Calculations on the (11-20) surface of Ru2NiCu5 (P3m1) (5.1 Å film) with GGA-PBEsol yield a specific surface energy of 2.32 J/m^2. Calculations on the (001) AlAu5Pd6 surface (Immm) (6.2 Å thick film) with MACE-MPA-0 (machine-learned potential) yield a specific surface energy of 1.07 J/m^2. Calculations on the (100) Mg3MnO4 surface (I4/mmm) (6.4 Å thick film) with SevenNet-0 (machine-learned potential) (remark: not the ground state) yield a specific surface energy of 0.72 J/m^2. Calculations on the (110) surface of Ir3Rh2 (I4/mmm) (7.6 Å film) with r²SCAN yield a specific surface energy of 3.06 J/m^2. Calculations on the (100) Au2Cu8Si surface (C2/m) (12.7 Å thick film) with r2SCAN+SOC (remark: doubtful: it includes the strain energy of another functional's geometry) yield a specific surface energy of 1.49 J/m^2. Calculations on the (001) Au2CuSn4 surface (C2/m) (17.6 Å thick film) with rev-vdW-DF2 (remark: doubtful: it includes the strain energy of another functional's geometry) yield a specific surface energy of 0.62 J/m^2. Calculations on the (100) Ag2Ga2Zn3 surface (C2/m) (13.0 Å thick film) with r²SCAN yield a specific surface energy of 0.97 J/m^2. Calculations on the (001) ordered In0.5GaAl0.5O3 surface (C2/c) (10.4 Å thick film) with r2SCAN+rVV10 (remark: doubtful: it includes the strain energy of another functional's geometry) yield a specific surface energy of 1.70 J/m^2. With HISS, we obtain for the (010) ordered In0.2Ga0.4Al0.4Sb surface (Cm) (4.4 Å thick film) (remark: doubtful: it includes the strain energy of another functional's geometry) a specific surface energy of 0.49 J/m^2. With HSE12s, we obtain for the (100) In2SnSrZn surface (I4mm) (4.7 Å thick film) (remark: doubtful: it includes the strain energy of another functional's geometry) a specific surface energy of 0.57 J/m^2. With HSE, we obtain for the (010) surface of La2AlSi (Amm2) (11.2 Å film) (remark: doubtful: it includes the strain energy of another functional's geometry) a specific surface energy of 1.18 J/m^2. Calculations on the (11-20) surface of TiNb3CN3 (R3m) (7.7 Å film) with PET-MAD-S 1.6 (machine-learned potential) yield a specific surface energy of 2.72 J/m^2. Calculations on a (110)-oriented surface of ZrGeO4 (zirconium orthogermanate) (I41/amd) (9.5 Å thick film) with r²SCAN yield a specific surface energy of 1.28 J/m^2. With r²SCAN, we obtain for the (10-10) surface of Sc3Ru3Ge2Si (P-62m) (6.0 Å film) a specific surface energy of 2.10 J/m^2. Calculations on the (110) surface of Ti2FePtSb2 (I-42d) (6.4 Å film) with r2SCAN+rVV10 yield a specific surface energy of 1.95 J/m^2. Calculations on the (0001) CoMn3 surface (P63/mmc) (3.9 Å thick film) with PET-OMat-S (machine-learned potential) yield a specific surface energy of 2.58 J/m^2. Calculations on the (100) surface of Zr3SiN (Cmcm) (6.9 Å film) with r2SCAN+SOC yield a specific surface energy of 2.34 J/m^2. With LDA, we obtain for a (010)-oriented surface of FeN2 (iron pernitride) (Pnnm) (6.8 Å thick film) (remark: doubtful: it includes the strain energy of another functional's geometry) a specific surface energy of 2.21 J/m^2. Calculations on the (100) Ag7In3 surface (C2/m) (14.6 Å thick film) with HISS (remark: doubtful: it includes the strain energy of another functional's geometry) yield a specific surface energy of 0.84 J/m^2. Calculations on the (100) MgSb2Sr2 surface (Cmc21) (4.7 Å thick film) with SevenNet-0 (machine-learned potential) yield a specific surface energy of 0.56 J/m^2. Calculations on the (010) surface of CoCu4Al5 (C2/m) (8.0 Å film) with LDA (remark: doubtful: it includes the strain energy of another functional's geometry) yield a specific surface energy of 1.75 J/m^2. Calculations on the (11-20) CoCu2Ni surface (P3m1) (7.4 Å thick film) with MACE-MPA-0 (machine-learned potential) yield a specific surface energy of 2.00 J/m^2. With EAM (force field), we obtain for the (100) ordered W0.5Mo0.5 surface (P4/nmm) (4.4 Å thick film) a specific surface energy of 2.36 J/m^2. With r2SCAN+D3(BJ), we obtain for the (010) Cu2HgS3SeSi surface (Cm) (3.9 Å thick film) a specific surface energy of 0.60 J/m^2. Calculations on the (100) MgNiP surface (P4/nmm) (11.3 Å thick film) with r²SCAN yield a specific surface energy of 1.17 J/m^2. Calculations on the (11-20) ordered Mg0.25Cd0.25Hg0.5Te surface (R3m) (4.6 Å thick film) with GGA-PBEsol yield a specific surface energy of 0.21 J/m^2. Calculations on the (100) Pt7Rh3 surface (C2/m) (20.6 Å thick film) with SOGGA (remark: doubtful: it includes the strain energy of another functional's geometry) yield a specific surface energy of 2.64 J/m^2. With r2SCAN+SOC, we obtain for the (0001) surface of hexagonal K3Bi (P63/mmc) (5.4 Å film) (remark: doubtful: it includes the strain energy of another functional's geometry) a specific surface energy of 0.20 J/m^2. Calculations on the (010) surface of CeIrSb (Pnma) (9.1 Å film) with PET-OMat-S (machine-learned potential) yield a specific surface energy of 0.88 J/m^2. Calculations on the (11-20) surface of Mg4Au3Cu (R-3m) (9.1 Å film) with GGA-PBEsol yield a specific surface energy of 0.99 J/m^2. With GGA-PBEsol, we obtain for the (100) Ge2Ta2Ti surface (P4/mbm) (10.1 Å thick film) a specific surface energy of 2.64 J/m^2. Calculations on the (10-11) Ag2Mg6Pt surface (P-3m1) (3.7 Å thick film) with r²SCAN yield a specific surface energy of 0.95 J/m^2.